With r2SCAN+rVV10, we obtain for the etch step (*O)2SiF2 + PF3(g) → (*O)SiF3 + *OPF2 (PF3 breaking the Si-O back bond; once the site has reacted with 1 HF) on single-silanol-terminated (101) surface of α-cristobalite SiO₂ with a hydroxyl density of 4.9 nm⁻² (cell area 1.63 nm²) (remark: so low a frequency is only rough) a lower limit for the imaginary reaction-coordinate frequency of the activated complex of 136 cm⁻¹.
Calculations on the reaction Ru(C6H6)(chd) → Ru(C6H6)* + chd (Ru(C6H6)(chd) = (benzene)(1,3-cyclohexadiene)ruthenium) on amorphous TiO2 with 4.1 OH per nm² (1.46 nm² cell) with r2SCAN+rVV10 (remark: its electronic state is in doubt; one patch of a glass that a learned potential made) yield a lower bound for the imaginary normal-mode frequency of the first-order saddle point of 63 cm⁻¹.
With r2SCAN+rVV10, we obtain for the reaction SiCl4 → SiCl3* + Cl* (dissociative adsorption) on bare Si(100), with buckled dimers (p(2×2)) (cell area 1.18 nm²) (remark: so low a frequency is only rough) a lower limit for the imaginary reaction-coordinate frequency of the activated complex of 69 cm⁻¹.
With r2SCAN+rVV10, we obtain for the etch step CHF3(g) → CHF (on 1 N) + 2 F (each on 1 Si), with the surface's Si-N parted (CHF3 breaking its C-F bond) on bare β-Si3N4(0001) (1.50 nm² cell) (remark: the surface is metastable, as it has a lower form; so low a frequency is only rough) a lower limit for the imaginary reaction-coordinate frequency of the activated complex of 62 cm⁻¹.
With r2SCAN+rVV10, we obtain for the reaction O-H* + MoCp2H2 → O-MoH(C5H5)2* + H2 (MoCp2H2 = bis(cyclopentadienyl)dihydridomolybdenum) on model native oxide of Cu: Cu₂O(100), bridging OH coverage 5.6 per nm² (surface cell area 1.43 nm²) (remark: an unconfirmed saddle) a lower bound for the imaginary normal-mode frequency of the first-order saddle point of 468 cm⁻¹.
Calculations on the etch step (*Ge)2(*SiH)GeH + HF(g) + H2O(g) → (*Ge)2(*SiH)GeF + H2(g) + H2O(g) (HF replacing H, with H2O as the proton's relay) on 2×1-reconstructed Si₀.₅Ge₀.₅(100) surface, one H per dimer atom (1.22 nm² supercell) with r2SCAN+rVV10 (remark: one random arrangement of the alloy) yield a lower bound on the barrier's imaginary frequency along the reaction coordinate at the transition state of 576 cm⁻¹.
With r2SCAN+rVV10, we obtain for the etch step (*Ge)(*GeH)2GeH + HF(g) → (*GeH)2GeHF + *GeH (HF breaking the Ge-Ge back bond) on slab of Ge(110) whose top-layer atoms are each capped with one H (cell area 1.36 nm²) (remark: so low a frequency is only rough) a lower limit for the imaginary reaction-coordinate frequency of the activated complex of 168 cm⁻¹.